Relaxed structures from a DFT study of these cases:
- a 2-atom Au cluster on bare InP(110)
- a single Au adatom on bare InP(110)
- a 3-atom Au cluster on bare InP(110)
- a 4-atom Au cluster on bare InP(110)
- a 5-atom Au cluster on bare InP(110)
- a 6-atom Au cluster on bare InP(110)

They can include metastable forms and reference structures, such as a clean host or a free molecule. Learned potentials proposed many of the starting structures, and made any amorphous part.

A slab (AuIn30P30, net moment 1 μB), relaxed in r2SCAN+rVV10 with the first 24 atoms held:
61
Lattice="12.4857 0 0 0 11.7716 0 0 0 27.3" pbc="T T F"
P 2.081 1.657 2.001
P 6.243 1.657 2.001
P 10.405 1.657 2.001
P 2.081 7.543 2.001
P 6.243 7.543 2.001
P 10.405 7.543 2.001
In 0 0.414 2.651
In 4.162 0.414 2.651
In 8.324 0.414 2.651
In 0 6.3 2.651
In 4.162 6.3 2.651
In 8.324 6.3 2.651
In 2.081 2.927 4.232
In 6.243 2.927 4.232
In 10.405 2.927 4.232
In 2.081 8.813 4.232
In 6.243 8.813 4.232
In 10.405 8.813 4.232
P 0 4.406 4.312
P 4.162 4.406 4.312
P 8.324 4.406 4.312
P 0 10.292 4.312
P 4.162 10.292 4.312
P 8.324 10.292 4.312
In 8.325 0.079 6.348
In 0.017 0.017 6.397
In 4.15 0.017 6.397
P 2.083 1.546 6.421
P 6.221 1.528 6.391
P 10.433 1.527 6.391
In 0.011 5.862 6.417
In 4.16 5.86 6.417
In 8.328 5.877 6.385
P 2.086 7.376 6.395
P 6.239 7.357 6.367
P 10.418 7.357 6.365
P 8.326 4.319 8.426
In 10.373 8.85 8.445
P 8.325 10.337 8.353
P 4.199 4.427 8.547
In 2.082 8.829 8.524
In 6.277 8.848 8.451
P 4.17 10.293 8.475
P 12.483 10.294 8.474
In 6.246 2.838 8.62
In 10.405 2.837 8.619
In 2.08 2.965 8.608
P 12.448 4.437 8.552
In 8.316 6.19 10.054
In 4.177 0.401 10.172
In 12.472 0.4 10.173
In 0.003 6.375 10.195
In 4.153 6.369 10.188
In 8.325 0.054 10.458
P 6.359 7.609 10.73
P 10.277 7.612 10.725
P 2.082 1.634 10.798
P 6.287 1.563 10.825
P 10.365 1.563 10.827
P 2.079 7.641 10.819
Au 8.339 9.228 11.382

A slab (AuIn30P30, net moment 1 μB), relaxed in r2SCAN+rVV10 with the first 24 atoms held:
61
Lattice="12.4857 0 0 0 11.7716 0 0 0 27.3" pbc="T T F"
P 2.081 1.657 2.001
P 6.243 1.657 2.001
P 10.405 1.657 2.001
P 2.081 7.543 2.001
P 6.243 7.543 2.001
P 10.405 7.543 2.001
In 0 0.414 2.651
In 4.162 0.414 2.651
In 8.324 0.414 2.651
In 0 6.3 2.651
In 4.162 6.3 2.651
In 8.324 6.3 2.651
In 2.081 2.927 4.232
In 6.243 2.927 4.232
In 10.405 2.927 4.232
In 2.081 8.813 4.232
In 6.243 8.813 4.232
In 10.405 8.813 4.232
P 0 4.406 4.312
P 4.162 4.406 4.312
P 8.324 4.406 4.312
P 0 10.292 4.312
P 4.162 10.292 4.312
P 8.324 10.292 4.312
In 0.01 0.019 6.395
In 4.161 0.02 6.393
In 8.345 0.054 6.366
P 2.088 1.529 6.405
P 6.242 1.523 6.396
P 10.426 1.53 6.396
In 4.14 5.877 6.4
In 8.332 5.876 6.395
In 12.473 5.863 6.412
P 6.233 7.348 6.35
P 2.065 7.38 6.395
P 10.406 7.377 6.386
In 6.278 8.86 8.407
P 8.344 10.326 8.392
P 4.176 4.422 8.512
P 8.32 4.38 8.481
P 12.45 4.379 8.509
In 2.078 8.836 8.522
In 10.396 8.837 8.508
P 4.168 10.296 8.468
P 12.483 10.303 8.471
In 10.364 2.84 8.626
In 2.074 2.93 8.586
In 6.247 2.877 8.597
In 0.008 6.308 10.123
In 8.465 6.269 10.118
In 4.146 0.397 10.174
In 12.427 0.402 10.176
In 4.068 6.328 10.158
In 8.213 0.102 10.45
P 6.308 7.479 10.636
P 10.301 1.542 10.828
P 2.046 1.629 10.794
P 6.204 1.652 10.826
P 2.048 7.616 10.802
P 10.443 7.606 10.784
Au 6.964 9.601 11.424

A slab (AuIn30P30, net moment 1 μB), relaxed in r2SCAN+rVV10 with the first 24 atoms held:
61
Lattice="12.4857 0 0 0 11.7716 0 0 0 27.3" pbc="T T F"
P 2.081 1.657 2.001
P 6.243 1.657 2.001
P 10.405 1.657 2.001
P 2.081 7.543 2.001
P 6.243 7.543 2.001
P 10.405 7.543 2.001
In 0 0.414 2.651
In 4.162 0.414 2.651
In 8.324 0.414 2.651
In 0 6.3 2.651
In 4.162 6.3 2.651
In 8.324 6.3 2.651
In 2.081 2.927 4.232
In 6.243 2.927 4.232
In 10.405 2.927 4.232
In 2.081 8.813 4.232
In 6.243 8.813 4.232
In 10.405 8.813 4.232
P 0 4.406 4.312
P 4.162 4.406 4.312
P 8.324 4.406 4.312
P 0 10.292 4.312
P 4.162 10.292 4.312
P 8.324 10.292 4.312
P 2.065 1.496 6.396
P 6.234 1.464 6.353
P 10.407 1.493 6.387
In 0.01 5.904 6.395
In 4.161 5.905 6.394
In 8.344 5.938 6.368
P 2.088 7.414 6.404
P 6.242 7.408 6.395
P 10.425 7.415 6.395
In 12.474 11.749 6.412
In 4.141 11.765 6.399
In 8.333 11.764 6.393
In 6.279 2.973 8.415
P 8.343 4.443 8.396
In 2.078 2.953 8.523
In 10.393 2.954 8.51
P 4.169 4.411 8.47
P 12.483 4.418 8.473
P 4.177 10.309 8.509
P 8.322 10.265 8.477
P 12.45 10.263 8.507
In 10.366 8.725 8.625
In 2.076 8.816 8.585
In 6.248 8.765 8.594
In 0.007 0.421 10.12
In 8.462 0.381 10.114
In 4.07 0.443 10.155
In 4.152 6.286 10.174
In 12.43 6.29 10.177
In 8.214 5.988 10.459
P 6.307 1.588 10.642
P 2.048 1.727 10.8
P 10.441 1.717 10.782
P 10.304 7.43 10.829
P 2.049 7.517 10.793
P 6.208 7.544 10.824
Au 6.985 3.705 11.424

A slab (AuIn30P30, net moment 1 μB), relaxed in PBEsol with the first 24 atoms held:
61
Lattice="12.4857 0 0 0 11.7716 0 0 0 27.3" pbc="T T F"
P 2.081 1.657 2.001
P 6.243 1.657 2.001
P 10.405 1.657 2.001
P 2.081 7.543 2.001
P 6.243 7.543 2.001
P 10.405 7.543 2.001
In 0 0.414 2.651
In 4.162 0.414 2.651
In 8.324 0.414 2.651
In 0 6.3 2.651
In 4.162 6.3 2.651
In 8.324 6.3 2.651
In 2.081 2.927 4.232
In 6.243 2.927 4.232
In 10.405 2.927 4.232
In 2.081 8.813 4.232
In 6.243 8.813 4.232
In 10.405 8.813 4.232
P 0 4.406 4.312
P 4.162 4.406 4.312
P 8.324 4.406 4.312
P 0 10.292 4.312
P 4.162 10.292 4.312
P 8.324 10.292 4.312
P 6.236 1.46 6.341
P 2.068 1.498 6.387
P 10.407 1.493 6.378
In 0.011 5.912 6.384
In 4.158 5.915 6.38
In 8.345 5.946 6.359
P 2.087 7.421 6.399
P 6.242 7.41 6.39
P 10.425 7.418 6.39
In 4.141 11.768 6.391
In 8.333 11.767 6.386
In 12.478 11.759 6.4
In 6.269 2.965 8.396
P 4.163 4.406 8.44
P 8.338 4.44 8.389
In 2.07 2.955 8.506
In 10.391 2.954 8.491
P 12.477 4.42 8.454
P 4.184 10.31 8.498
P 8.321 10.265 8.466
P 12.463 10.272 8.489
In 10.379 8.748 8.6
In 2.085 8.822 8.576
In 6.249 8.762 8.586
In 8.452 0.405 10.077
In 12.484 0.44 10.084
In 4.061 0.465 10.123
In 4.16 6.279 10.136
In 12.444 6.307 10.133
In 8.26 6.043 10.411
P 6.301 1.599 10.645
P 2.035 1.742 10.781
P 10.433 1.73 10.762
P 2.066 7.515 10.775
P 6.214 7.533 10.816
P 10.332 7.466 10.808
Au 6.994 3.767 11.234

A slab (AuIn30P30, net moment 1 μB), relaxed in rev-vdW-DF2 with the first 24 atoms held:
61
Lattice="12.4857 0 0 0 11.7716 0 0 0 27.3" pbc="T T F"
P 2.081 1.657 2.001
P 6.243 1.657 2.001
P 10.405 1.657 2.001
P 2.081 7.543 2.001
P 6.243 7.543 2.001
P 10.405 7.543 2.001
In 0 0.414 2.651
In 4.162 0.414 2.651
In 8.324 0.414 2.651
In 0 6.3 2.651
In 4.162 6.3 2.651
In 8.324 6.3 2.651
In 2.081 2.927 4.232
In 6.243 2.927 4.232
In 10.405 2.927 4.232
In 2.081 8.813 4.232
In 6.243 8.813 4.232
In 10.405 8.813 4.232
P 0 4.406 4.312
P 4.162 4.406 4.312
P 8.324 4.406 4.312
P 0 10.292 4.312
P 4.162 10.292 4.312
P 8.324 10.292 4.312
P 2.065 1.506 6.425
P 6.234 1.474 6.382
P 10.408 1.504 6.417
In 0.009 5.897 6.425
In 4.16 5.898 6.425
In 8.345 5.926 6.401
P 2.087 7.421 6.433
P 6.243 7.414 6.424
P 10.424 7.423 6.425
In 12.475 11.746 6.441
In 4.141 11.76 6.429
In 8.333 11.76 6.422
In 6.281 2.957 8.481
P 4.169 4.417 8.527
P 12.48 4.423 8.531
P 8.34 4.458 8.471
P 8.322 10.265 8.528
In 2.078 2.938 8.588
In 10.388 2.94 8.574
In 2.075 8.797 8.649
P 4.177 10.306 8.559
P 12.451 10.268 8.559
In 6.248 8.744 8.657
In 10.369 8.709 8.687
In 0.004 0.413 10.221
In 8.468 0.364 10.217
In 4.054 0.421 10.264
In 4.153 6.276 10.28
In 12.431 6.282 10.281
In 8.224 5.993 10.568
P 6.306 1.597 10.742
P 10.439 1.742 10.893
P 2.041 1.756 10.914
P 2.051 7.542 10.909
P 10.307 7.466 10.946
P 6.209 7.574 10.939
Au 6.95 3.732 11.558

A slab (Au2In30P30), relaxed in r2SCAN+rVV10 with the first 24 atoms held:
62
Lattice="12.4857 0 0 0 11.7716 0 0 0 27.3" pbc="T T F"
P 2.081 1.657 2.001
P 6.243 1.657 2.001
P 10.405 1.657 2.001
P 2.081 7.543 2.001
P 6.243 7.543 2.001
P 10.405 7.543 2.001
In 0 0.414 2.651
In 4.162 0.414 2.651
In 8.324 0.414 2.651
In 0 6.3 2.651
In 4.162 6.3 2.651
In 8.324 6.3 2.651
In 2.081 2.927 4.232
In 6.243 2.927 4.232
In 10.405 2.927 4.232
In 2.081 8.813 4.232
In 6.243 8.813 4.232
In 10.405 8.813 4.232
P 0 4.406 4.312
P 4.162 4.406 4.312
P 8.324 4.406 4.312
P 0 10.292 4.312
P 4.162 10.292 4.312
P 8.324 10.292 4.312
P 2.088 1.474 6.368
P 6.244 1.493 6.399
P 10.401 1.474 6.369
In 0.001 5.937 6.368
In 4.162 5.906 6.395
In 8.325 5.907 6.395
P 2.091 7.418 6.397
P 6.243 7.405 6.396
P 10.398 7.418 6.397
In 0.002 11.759 6.397
In 4.168 11.754 6.406
In 8.321 11.754 6.405
In 2.041 2.995 8.431
In 10.446 2.995 8.431
P 0.001 4.496 8.412
In 6.243 2.967 8.511
P 4.156 4.423 8.478
P 8.331 4.422 8.477
P 0 10.272 8.493
P 4.134 10.263 8.498
P 8.352 10.259 8.495
In 2.043 8.717 8.635
In 10.444 8.717 8.635
In 6.243 8.79 8.579
In 4.285 0.391 10.122
In 8.199 0.386 10.119
In 12.484 0.385 10.139
In 4.127 6.284 10.203
In 8.358 6.284 10.203
In 12.484 5.889 10.649
P 2.131 1.606 10.674
P 10.351 1.605 10.674
P 6.244 1.752 10.81
P 2.034 7.473 10.849
P 6.243 7.509 10.796
P 10.451 7.475 10.848
Au 1.314 3.613 11.575
Au 11.16 3.619 11.572

A slab (Au2In30P30), relaxed in r2SCAN+rVV10 with the first 24 atoms held:
62
Lattice="12.4857 0 0 0 11.7716 0 0 0 27.3" pbc="T T F"
P 2.081 1.657 2.001
P 6.243 1.657 2.001
P 10.405 1.657 2.001
P 2.081 7.543 2.001
P 6.243 7.543 2.001
P 10.405 7.543 2.001
In 0 0.414 2.651
In 4.162 0.414 2.651
In 8.324 0.414 2.651
In 0 6.3 2.651
In 4.162 6.3 2.651
In 8.324 6.3 2.651
In 2.081 2.927 4.232
In 6.243 2.927 4.232
In 10.405 2.927 4.232
In 2.081 8.813 4.232
In 6.243 8.813 4.232
In 10.405 8.813 4.232
P 0 4.406 4.312
P 4.162 4.406 4.312
P 8.324 4.406 4.312
P 0 10.292 4.312
P 4.162 10.292 4.312
P 8.324 10.292 4.312
In 0.009 0.026 6.382
In 4.166 0.004 6.389
In 8.319 0.017 6.386
P 2.093 1.51 6.386
P 6.238 1.506 6.381
P 10.406 1.51 6.392
In 0.007 5.884 6.408
In 4.164 5.888 6.395
In 8.322 5.894 6.393
P 2.083 7.386 6.382
P 6.244 7.391 6.391
P 10.411 7.388 6.396
P 8.308 4.368 8.447
In 6.222 2.905 8.545
P 0.002 4.39 8.482
P 4.155 4.404 8.476
In 2.099 8.797 8.537
In 10.444 8.913 8.471
P 0.05 10.326 8.47
P 4.172 10.29 8.464
P 8.312 10.3 8.464
In 2.082 2.914 8.552
In 10.408 2.914 8.563
In 6.242 8.8 8.554
In 4.16 0.402 10.136
In 8.317 0.414 10.137
In 8.211 6.232 10.116
In 4.126 6.298 10.138
In 0.004 0.431 10.156
In 0.043 6.224 10.207
P 10.299 7.521 10.617
P 10.396 1.65 10.793
P 2.094 1.658 10.789
P 6.237 1.653 10.784
P 6.205 7.537 10.795
P 2.079 7.575 10.774
Au 11.263 6.697 12.562
Au 12.438 5.554 14.447

A slab (Au2In30P30), relaxed in r2SCAN+rVV10 with the first 24 atoms held:
62
Lattice="12.4857 0 0 0 11.7716 0 0 0 27.3" pbc="T T F"
P 2.081 1.657 2.001
P 6.243 1.657 2.001
P 10.405 1.657 2.001
P 2.081 7.543 2.001
P 6.243 7.543 2.001
P 10.405 7.543 2.001
In 0 0.414 2.651
In 4.162 0.414 2.651
In 8.324 0.414 2.651
In 0 6.3 2.651
In 4.162 6.3 2.651
In 8.324 6.3 2.651
In 2.081 2.927 4.232
In 6.243 2.927 4.232
In 10.405 2.927 4.232
In 2.081 8.813 4.232
In 6.243 8.813 4.232
In 10.405 8.813 4.232
P 0 4.406 4.312
P 4.162 4.406 4.312
P 8.324 4.406 4.312
P 0 10.292 4.312
P 4.162 10.292 4.312
P 8.324 10.292 4.312
In 0.004 0.004 6.392
In 8.328 0.013 6.386
P 2.084 1.503 6.383
P 6.241 1.505 6.387
P 10.409 1.507 6.39
In 0.002 5.884 6.389
In 4.155 5.906 6.384
In 8.332 5.909 6.38
P 2.071 7.392 6.381
P 6.242 7.397 6.39
P 10.418 7.389 6.373
In 4.16 11.768 6.408
P 8.337 10.249 8.433
In 2.066 2.908 8.542
In 10.404 2.925 8.545
In 6.227 3.029 8.459
P 4.123 4.432 8.47
P 8.342 4.433 8.461
P 12.481 4.405 8.47
In 2.072 8.79 8.545
In 10.424 8.787 8.531
P 0.003 10.287 8.469
P 4.144 10.271 8.484
In 6.229 8.802 8.558
In 8.468 0.319 10.116
In 0.021 0.415 10.123
In 8.323 6.313 10.138
In 12.484 6.292 10.14
In 4.089 0.359 10.189
In 4.153 6.306 10.156
P 6.315 1.533 10.515
P 2.061 1.687 10.79
P 10.438 1.665 10.792
P 2.068 7.546 10.788
P 6.241 7.544 10.79
P 10.409 7.549 10.777
Au 5.253 1.586 12.541
Au 3.842 1.397 14.597

A slab (Au2In30P30), relaxed in PBEsol with the first 24 atoms held:
62
Lattice="12.4857 0 0 0 11.7716 0 0 0 27.3" pbc="T T F"
P 2.081 1.657 2.001
P 6.243 1.657 2.001
P 10.405 1.657 2.001
P 2.081 7.543 2.001
P 6.243 7.543 2.001
P 10.405 7.543 2.001
In 0 0.414 2.651
In 4.162 0.414 2.651
In 8.324 0.414 2.651
In 0 6.3 2.651
In 4.162 6.3 2.651
In 8.324 6.3 2.651
In 2.081 2.927 4.232
In 6.243 2.927 4.232
In 10.405 2.927 4.232
In 2.081 8.813 4.232
In 6.243 8.813 4.232
In 10.405 8.813 4.232
P 0 4.406 4.312
P 4.162 4.406 4.312
P 8.324 4.406 4.312
P 0 10.292 4.312
P 4.162 10.292 4.312
P 8.324 10.292 4.312
P 2.088 1.475 6.361
P 6.244 1.495 6.39
P 10.4 1.475 6.361
In 0.001 5.944 6.357
In 4.162 5.914 6.385
In 8.324 5.915 6.385
P 2.09 7.421 6.391
P 6.243 7.409 6.39
P 10.397 7.421 6.391
In 0.001 11.765 6.389
In 4.168 11.76 6.397
In 8.32 11.76 6.397
In 2.042 2.998 8.416
In 10.445 2.998 8.416
P 0.001 4.496 8.396
In 6.243 2.97 8.494
P 4.156 4.423 8.459
P 8.331 4.423 8.459
P 0 10.271 8.479
P 4.132 10.262 8.482
P 8.354 10.26 8.481
In 2.043 8.72 8.624
In 10.443 8.72 8.624
In 6.243 8.796 8.566
In -0.001 0.403 10.102
In 4.287 0.406 10.083
In 8.198 0.404 10.081
In 4.128 6.294 10.167
In 8.357 6.294 10.166
In -0.001 5.9 10.608
P 2.133 1.616 10.657
P 10.351 1.615 10.658
P 6.243 1.762 10.79
P 2.034 7.474 10.834
P 6.243 7.514 10.778
P 10.451 7.475 10.833
Au 1.312 3.621 11.531
Au 11.166 3.626 11.529

A slab (Au2In30P30), relaxed in rev-vdW-DF2 with the first 24 atoms held:
62
Lattice="12.4857 0 0 0 11.7716 0 0 0 27.3" pbc="T T F"
P 2.081 1.657 2.001
P 6.243 1.657 2.001
P 10.405 1.657 2.001
P 2.081 7.543 2.001
P 6.243 7.543 2.001
P 10.405 7.543 2.001
In 0 0.414 2.651
In 4.162 0.414 2.651
In 8.324 0.414 2.651
In 0 6.3 2.651
In 4.162 6.3 2.651
In 8.324 6.3 2.651
In 2.081 2.927 4.232
In 6.243 2.927 4.232
In 10.405 2.927 4.232
In 2.081 8.813 4.232
In 6.243 8.813 4.232
In 10.405 8.813 4.232
P 0 4.406 4.312
P 4.162 4.406 4.312
P 8.324 4.406 4.312
P 0 10.292 4.312
P 4.162 10.292 4.312
P 8.324 10.292 4.312
P 2.087 1.486 6.398
P 6.243 1.505 6.428
P 10.399 1.486 6.399
In 0 5.92 6.406
In 4.161 5.899 6.426
In 8.325 5.899 6.426
P 2.087 7.423 6.426
P 6.243 7.41 6.424
P 10.399 7.423 6.426
In 0 11.757 6.425
In 4.168 11.751 6.434
In 8.319 11.751 6.434
In 2.037 2.981 8.498
In 10.45 2.981 8.499
P 4.154 4.43 8.537
P 8.333 4.429 8.537
P 0.001 4.512 8.499
P 0 10.271 8.539
P 4.134 10.259 8.543
P 8.352 10.259 8.542
In 6.243 2.955 8.575
In 6.243 8.77 8.641
In 2.043 8.7 8.696
In 10.442 8.7 8.696
In 0 0.362 10.242
In 4.298 0.369 10.219
In 8.188 0.369 10.218
In 4.125 6.276 10.312
In 8.361 6.275 10.312
P 2.136 1.611 10.775
P 10.349 1.612 10.776
In 0 5.908 10.757
P 6.243 1.778 10.92
P 6.243 7.536 10.912
P 2.035 7.514 10.964
P 10.45 7.514 10.964
Au 1.335 3.629 11.705
Au 11.147 3.632 11.704

A slab (Au2In30P30), relaxed in PBEsol with the first 24 atoms held:
62
Lattice="12.4857 0 0 0 11.7716 0 0 0 27.3" pbc="T T F"
P 2.081 1.657 2.001
P 6.243 1.657 2.001
P 10.405 1.657 2.001
P 2.081 7.543 2.001
P 6.243 7.543 2.001
P 10.405 7.543 2.001
In 0 0.414 2.651
In 4.162 0.414 2.651
In 8.324 0.414 2.651
In 0 6.3 2.651
In 4.162 6.3 2.651
In 8.324 6.3 2.651
In 2.081 2.927 4.232
In 6.243 2.927 4.232
In 10.405 2.927 4.232
In 2.081 8.813 4.232
In 6.243 8.813 4.232
In 10.405 8.813 4.232
P 0 4.406 4.312
P 4.162 4.406 4.312
P 8.324 4.406 4.312
P 0 10.292 4.312
P 4.162 10.292 4.312
P 8.324 10.292 4.312
In 0.006 0.032 6.373
In 4.162 0.011 6.38
In 8.318 0.021 6.379
P 2.09 1.512 6.379
P 6.235 1.505 6.373
P 10.402 1.511 6.384
In 0.005 5.894 6.395
In 4.161 5.897 6.384
In 8.319 5.903 6.383
P 2.081 7.392 6.377
P 6.24 7.396 6.385
P 10.408 7.393 6.393
P 8.307 4.368 8.427
In 2.082 2.918 8.537
In 6.222 2.908 8.528
In 10.408 2.919 8.545
P 0.002 4.389 8.458
P 4.155 4.402 8.456
In 2.102 8.802 8.526
In 6.242 8.81 8.537
In 10.449 8.919 8.463
P 0.055 10.331 8.459
P 4.171 10.296 8.452
P 8.316 10.302 8.455
In 4.157 0.424 10.102
In 8.324 0.435 10.101
In 0.009 0.454 10.12
In 8.205 6.245 10.075
In 4.13 6.314 10.092
In 0.043 6.245 10.153
P 10.295 7.52 10.606
P 2.094 1.68 10.781
P 6.238 1.661 10.764
P 10.4 1.668 10.778
P 6.202 7.548 10.772
P 2.082 7.574 10.757
Au 11.28 6.706 12.528
Au 12.421 5.581 14.441

A slab (Au2In30P30), relaxed in rev-vdW-DF2 with the first 24 atoms held:
62
Lattice="12.4857 0 0 0 11.7716 0 0 0 27.3" pbc="T T F"
P 2.081 1.657 2.001
P 6.243 1.657 2.001
P 10.405 1.657 2.001
P 2.081 7.543 2.001
P 6.243 7.543 2.001
P 10.405 7.543 2.001
In 0 0.414 2.651
In 4.162 0.414 2.651
In 8.324 0.414 2.651
In 0 6.3 2.651
In 4.162 6.3 2.651
In 8.324 6.3 2.651
In 2.081 2.927 4.232
In 6.243 2.927 4.232
In 10.405 2.927 4.232
In 2.081 8.813 4.232
In 6.243 8.813 4.232
In 10.405 8.813 4.232
P 0 4.406 4.312
P 4.162 4.406 4.312
P 8.324 4.406 4.312
P 0 10.292 4.312
P 4.162 10.292 4.312
P 8.324 10.292 4.312
In 4.16 0.009 6.428
In 0.018 0.055 6.382
In 8.303 0.055 6.382
P 10.403 1.536 6.43
P 2.095 1.556 6.44
P 6.226 1.557 6.439
In 4.164 5.853 6.436
P 2.088 7.362 6.403
P 6.239 7.363 6.404
P 10.406 7.375 6.398
In -0.001 5.855 6.452
In 8.327 5.854 6.452
P 0.064 10.259 8.404
P 8.266 10.264 8.407
In 10.407 8.874 8.495
P 4.162 10.275 8.515
In 6.267 2.947 8.649
P 4.162 4.42 8.579
P 8.36 4.439 8.604
P 12.452 4.439 8.604
In 2.106 8.726 8.594
In 6.221 8.732 8.593
In 2.059 2.945 8.652
In 10.408 2.877 8.675
In 0.189 0.225 10.209
In 8.147 0.231 10.209
In 4.168 0.386 10.219
In 4.16 6.311 10.295
In 8.393 6.333 10.348
In 12.411 6.329 10.351
P 10.411 1.22 10.742
P 2.101 1.665 10.926
P 6.234 1.668 10.923
P 2.067 7.589 10.914
P 6.253 7.591 10.913
P 10.401 7.921 10.858
Au 10.411 3.151 11.968
Au 10.404 5.697 12.21

A slab (Au3In30P30, net moment 1 μB), relaxed in r2SCAN+rVV10 with the first 24 atoms held:
63
Lattice="12.4857 0 0 0 11.7716 0 0 0 27.3" pbc="T T F"
P 2.081 1.657 2.001
P 6.243 1.657 2.001
P 10.405 1.657 2.001
P 2.081 7.543 2.001
P 6.243 7.543 2.001
P 10.405 7.543 2.001
In 0 0.414 2.651
In 4.162 0.414 2.651
In 8.324 0.414 2.651
In 0 6.3 2.651
In 4.162 6.3 2.651
In 8.324 6.3 2.651
In 2.081 2.927 4.232
In 6.243 2.927 4.232
In 10.405 2.927 4.232
In 2.081 8.813 4.232
In 6.243 8.813 4.232
In 10.405 8.813 4.232
P 0 4.406 4.312
P 4.162 4.406 4.312
P 8.324 4.406 4.312
P 0 10.292 4.312
P 4.162 10.292 4.312
P 8.324 10.292 4.312
In 8.326 0.026 6.402
In 4.177 0.07 6.356
In 12.474 0.072 6.356
P 2.084 1.537 6.387
P 6.265 1.553 6.412
P 10.387 1.554 6.412
In 0.004 5.847 6.411
In 4.172 5.846 6.412
In 8.329 5.84 6.436
P 2.088 7.332 6.356
P 6.255 7.349 6.385
P 10.405 7.346 6.38
In 2.09 8.909 8.361
In 6.21 8.895 8.428
In 10.442 8.894 8.419
P 0.014 10.367 8.375
P 4.159 10.377 8.383
P 0.028 4.339 8.503
P 4.138 4.345 8.508
P 8.328 10.31 8.485
P 8.32 4.418 8.594
In 2.083 2.748 8.67
In 6.226 2.843 8.67
In 10.416 2.857 8.668
In 4.195 6.27 10.108
In 12.454 6.268 10.1
In 8.329 0.388 10.24
In 8.324 6.35 10.243
In 0.03 0.034 10.539
In 4.133 0.038 10.554
P 2.08 7.571 10.633
P 6.186 7.643 10.748
P 10.463 7.647 10.735
P 2.081 1.524 10.896
P 6.199 1.538 10.855
P 10.457 1.543 10.851
Au 11.949 9.343 11.599
Au 4.722 9.359 11.602
Au 2.089 9.869 11.585

A slab (Au3In30P30, net moment 1 μB), relaxed in r2SCAN+rVV10 with the first 24 atoms held:
63
Lattice="12.4857 0 0 0 11.7716 0 0 0 27.3" pbc="T T F"
P 2.081 1.657 2.001
P 6.243 1.657 2.001
P 10.405 1.657 2.001
P 2.081 7.543 2.001
P 6.243 7.543 2.001
P 10.405 7.543 2.001
In 0 0.414 2.651
In 4.162 0.414 2.651
In 8.324 0.414 2.651
In 0 6.3 2.651
In 4.162 6.3 2.651
In 8.324 6.3 2.651
In 2.081 2.927 4.232
In 6.243 2.927 4.232
In 10.405 2.927 4.232
In 2.081 8.813 4.232
In 6.243 8.813 4.232
In 10.405 8.813 4.232
P 0 4.406 4.312
P 4.162 4.406 4.312
P 8.324 4.406 4.312
P 0 10.292 4.312
P 4.162 10.292 4.312
P 8.324 10.292 4.312
P 2.073 1.468 6.345
In 4.179 0.02 6.37
In 8.352 0.041 6.364
In 12.459 0.012 6.382
P 6.26 1.511 6.383
P 10.412 1.554 6.407
In 8.33 5.881 6.405
In 12.483 5.876 6.398
P 2.075 7.37 6.385
P 6.242 7.367 6.404
P 10.413 7.378 6.385
In 4.154 5.87 6.451
P 4.159 10.234 8.391
P 8.354 10.271 8.381
In 2.121 2.889 8.459
In 6.203 2.916 8.548
P 0.034 4.392 8.489
P 4.143 4.407 8.532
P 8.288 4.443 8.517
In 2.061 8.765 8.537
In 10.437 8.801 8.532
P 0.008 10.319 8.459
In 10.384 2.975 8.573
In 6.27 8.764 8.558
In 4.018 0.266 10.103
In 8.478 0.277 10.12
In 12.479 0.428 10.127
In 0.061 6.294 10.144
In 8.43 6.291 10.265
P 6.242 1.307 10.645
P 2.082 1.683 10.76
P 10.412 1.68 10.812
P 10.496 7.582 10.79
Au 4.263 7.743 10.819
P 1.921 7.791 10.906
In 3.802 4.969 11.102
P 6.62 8.204 11.053
Au 6.038 3.362 11.701
Au 6.271 5.95 11.819

A slab (Au3In30P30, net moment 1 μB), relaxed in r2SCAN+rVV10 with the first 24 atoms held:
63
Lattice="12.4857 0 0 0 11.7716 0 0 0 27.3" pbc="T T F"
P 2.081 1.657 2.001
P 6.243 1.657 2.001
P 10.405 1.657 2.001
P 2.081 7.543 2.001
P 6.243 7.543 2.001
P 10.405 7.543 2.001
In 0 0.414 2.651
In 4.162 0.414 2.651
In 8.324 0.414 2.651
In 0 6.3 2.651
In 4.162 6.3 2.651
In 8.324 6.3 2.651
In 2.081 2.927 4.232
In 6.243 2.927 4.232
In 10.405 2.927 4.232
In 2.081 8.813 4.232
In 6.243 8.813 4.232
In 10.405 8.813 4.232
P 0 4.406 4.312
P 4.162 4.406 4.312
P 8.324 4.406 4.312
P 0 10.292 4.312
P 4.162 10.292 4.312
P 8.324 10.292 4.312
P 10.396 7.343 6.348
In 4.179 0.007 6.398
In 8.316 0.03 6.39
In 0.027 0.066 6.361
P 2.118 1.522 6.383
P 6.245 1.534 6.404
P 10.404 1.527 6.399
In 0.017 5.877 6.394
In 4.156 5.855 6.417
In 8.302 5.863 6.422
P 2.091 7.377 6.389
P 6.233 7.374 6.389
In 10.415 8.956 8.319
P 0.015 4.335 8.45
P 0.031 10.352 8.396
P 4.127 4.373 8.515
P 8.333 4.416 8.544
In 2.064 8.832 8.514
In 6.228 8.81 8.524
P 4.156 10.298 8.477
P 8.291 10.322 8.476
In 2.06 2.806 8.618
In 6.237 2.919 8.597
In 10.401 2.865 8.614
In 0.261 6.175 10.104
In 4.185 6.307 10.124
In 4.108 0.388 10.192
In 8.306 0.41 10.205
In 8.193 6.273 10.261
P 10.571 7.429 10.424
In 12.38 0.094 10.488
P 1.985 1.538 10.835
P 6.2 1.632 10.812
P 10.377 1.651 10.842
P 2.139 7.604 10.799
P 6.192 7.632 10.812
Au 11.242 9.536 11.417
Au 9.502 7.469 12.477
Au 8.079 7.17 14.512
